DFT results

hexagonal tantalum tungsten carbide (TaW3C4) (P-6m2) by r²SCAN -> weight gain in the first step of nickel uptake 3.8 %